Computed values

Calculations on the calcium-tantalum pair (Ca(Zr)–Ta(Zr)) in m-zirconia (charge 0, spin 1/2, about C1 symmetry, nucleus: O with 3 Zr at 2.06 to 2.23 Å, 2.61 Å from the atom with the most spin) with PBEsol on HSE06 geometries (remark: this charge is never the stable one) yield an a_iso(¹⁷O) of -10.1 MHz, a ¹⁷O dipolar hyperfine coupling T (A∥ = a_iso + 2T) of -16.2 MHz, a ¹⁷O quadrupole coupling constant of -1.94 MHz and a Voronoi spin population of the atom of 0.104 electrons.
With HSE06, we obtain for the aluminum-scandium pair (Al(Hf)–Sc(Hf)) in ordered Hf0.5Zr0.5O2 (Pc) (polar orthorhombic phase, Hf and Zr in alternate (001) planes, charge -1, spin 1/2, about C1 symmetry, nucleus: O with 1 Sc at 2.04 Å, 1 Zr at 2.11 Å and 1 Hf at 2.16 Å, 2.81 Å from the atom with the most spin) (remark: this charge is never the stable one) an a_iso(¹⁷O) of -7.94 MHz, a ¹⁷O dipolar hyperfine coupling T (A∥ = a_iso + 2T) of -6.05 MHz, a ¹⁷O quadrupole coupling constant of 1.46 MHz, a quadrupole asymmetry parameter of 0.51, a Voronoi spin population of the atom of 0.034 electrons and a PAW-sphere s spin population of the atom of 0.001 electrons.
Calculations on the sulfur-vacancy pair (S(O)–V(O)) in m-hafnium oxide (charge +1, spin 1/2, on the O site with 3 Hf at a mean 2.08 Å and the O site with 3 Hf at a mean 2.08 Å, about C1 symmetry, nucleus: O with 4 Hf at 2.10 to 2.29 Å, 2.15 Å from the atom with the most spin) with PBEsol on HSE06 geometries yield an a_iso(¹⁷O) of -6.51 MHz, a ¹⁷O dipolar hyperfine coupling T (A∥ = a_iso + 2T) of -3.73 MHz, a ¹⁷O quadrupole coupling constant of 0.77 MHz and a Voronoi spin population of the atom of 0.060 electrons.
With DD-PBE0 on HSE06 geometries, we obtain for the fluorine-nitrogen pair (F(O)–N(O)) in corundum (alumina) (charge -1, spin 1/2, about C1 symmetry, nucleus: O with 4 Al at 1.82 to 2.01 Å, 3.46 Å from the atom with the most spin) (remark: this charge is never the stable one) an a_iso(¹⁷O) of -20.7 MHz, a ¹⁷O dipolar hyperfine coupling T (A∥ = a_iso + 2T) of -1.26 MHz, a ¹⁷O quadrupole coupling constant of 1.99 MHz and a Voronoi spin population of the atom of 0.022 electrons.
With PBEsol on HSE06 geometries, we obtain for the lanthanum-vacancy pair (La(Hf)–V(O)) in zircon-type hafnium silicate (charge -2, spin 1/2, about Cs symmetry, nucleus: O with 1 Si at 1.72 Å and 2 Hf at 2.07 to 2.19 Å, 4.34 Å from the atom with the most spin, mean of 2 alike) an a_iso(¹⁷O) of -21.7 MHz, a ¹⁷O dipolar hyperfine coupling T (A∥ = a_iso + 2T) of -2.04 MHz, a ¹⁷O quadrupole coupling constant of 2.22 MHz and a Voronoi spin population of the atom of 0.018 electrons.